Computed values

| crystal | symmetry | case | functional | remark | result |
|---|---|---|---|---|---|
| Sn<sub>2</sub>Cu<sub>3</sub>Au<sub>3</sub> | R-3m | - | LAK | - | electronic density of states near the Fermi level (within about 0.2 eV) 0.255 states/eV per atom |
| hexagonal tungsten mononitride | P-6m2 | constrained to the WC lattice | rSCAN | - | electronic density of states near the Fermi level (within about 0.2 eV) 0.495 states/eV per atom; ⟨v<sub>F</sub>⟩ 7.114 10⁵ m/s |
| Ta2NbCrN4 | P3m1 | +3.6% biaxial strain in the (0001) plane, other dimensions held | AM05 | doubtful | electronic density of states near the Fermi level (within about 0.2 eV) 0.500 states/eV per atom; strain energy per atom 47.80 meV per atom; mean in-plane stress (negative in compression) 16.23 GPa |
| MoTiC | P3m1 | - | rev-vdW-DF2 | - | electronic density of states near the Fermi level (within about 0.2 eV) 0.623 states/eV per atom; ⟨v<sub>F</sub>⟩ 2.066 10⁵ m/s |
| BaFe2P2 | I4/mmm | at 10 GPa | DFT (PBEsol) | - | electronic density of states near the Fermi level (within about 0.2 eV) 0.470 states/eV per atom |
| AlCuNiIr | P4mm | - | DFT (PBE) | - | electronic density of states near the Fermi level (within about 0.2 eV) 0.663 states/eV per atom; ⟨v<sub>F</sub>⟩ 3.193 10⁵ m/s |
| TaWGe<sub>2</sub>Si<sub>2</sub> | P4mm | - | DFT (PBEsol) | - | electronic density of states near the Fermi level (within about 0.2 eV) 0.240 states/eV per atom |
| α-Sr2VO4 | I4/mmm | +0.75% biaxial strain in the (110) plane | vdW-DF-cx | - | electronic density of states near the Fermi level (within about 0.2 eV) 0.316 states/eV per atom; near-E<sub>F</sub> spin polarization 83.25 %; largest single-site spin moment (m<sub>max</sub>) 0.754 μ_B |
| SnNiAg<sub>2</sub> | Pm | - | DFT (PBEsol) | - | electronic density of states near the Fermi level (within about 0.2 eV) 0.438 states/eV per atom |
| TiAl | Cmmm | - | revTPSS | - | electronic density of states near the Fermi level (within about 0.2 eV) 0.877 states/eV per atom |
| PtSTe | P3m1 | - | r2SCAN meta-GGA | - | electronic density of states near the Fermi level (within about 0.2 eV) 0.225 states/eV per atom; ⟨v<sub>F</sub>⟩ 4.585 10⁵ m/s |
| AgSe<sub>3</sub> | Im-3m | - | SCAN | doubtful | electronic density of states near the Fermi level (within about 0.2 eV) 0.426 states/eV per atom; ⟨v<sub>F</sub>⟩ 7.536 10⁵ m/s |